Compound	Space group	Case	Functional	Remark	Result
MgCd2HgTe4	Pm	at 2 GPa	PBE0	without LO-TO splitting	ω_max(Γ) 267 1/cm
PbSi3	C2/m	-	r²SCAN	-	lowest zone-center optical phonon frequency (negative if imaginary) 37.18 1/cm
Zr2IrPtCu2Al2	P-4m2	-	PBEsol	without LO-TO splitting	ω_max(Γ) 296 1/cm
ZrRh2Ga	Immm	-	PET-MAD-S 1.6 (machine-learned potential)	-	mean atomic volume 15.6 Å3/atom
Ba2AgCuTe2F2	P-4m2	-	M06-2X	-	computed E_g 5.11 eV
ZnSnPAs	R3m	-	PBEsol	-	elastic stiffness constant C44 24.78 GPa; Poisson's ratio (Hill) 0.278; polycrystalline P-wave velocity 4.540 km/s; aggregate shear-wave velocity V_S 2.518 km/s; Debye temperature from elastic wave velocities 291.3 K
SrCaS6	P-4	-	PBEsol	-	average ε_∞ 7.676; directionally averaged long-wavelength refractive index 2.771
CoNiCu2	I-4m2	-	MS-B86bl	-	mean atomic volume 11.1 Å3/atom
YTiNbIr2	I-4m2	-	MS-B86bl	-	D(E) averaged from about 0.2 eV below to about 0.2 eV above E_F 0.669 states/eV per atom
Zr2AuGa	I4/mmm	-	r²SCAN	-	D(E) averaged from about 0.2 eV below to about 0.2 eV above E_F 0.850 states/eV per atom; avg. Fermi velocity v_F 4.344 10⁵ m/s; free-carrier plasma energy in the c direction 4.102 eV; ρ × λ (directional average) 9.657 10⁻¹⁶ Ω m²; ρλ perpendicular to the c-axis 8.119 10⁻¹⁶ Ω m²; ρ_0λ along c 15.55 10⁻¹⁶ Ω m²
CaCd3Ru2Zn6	R3m	-	r²SCAN	-	D(E) averaged from about 0.4 eV below to about 0.4 eV above E_F 0.392 states/eV per atom; highest phonon frequency at q = 0 for the cell used in the calculation 270.6 1/cm; mixing enthalpy with respect to R-3m Ca2RuZn3 and R-3m Cd2RuZn3 -21.39 meV atom⁻¹
Ga4PAs2Sb	I-4	-3% uniaxial strain along [110]	GFN1-xTB (tight binding)	without LO-TO splitting	ω_max(Γ) 306 1/cm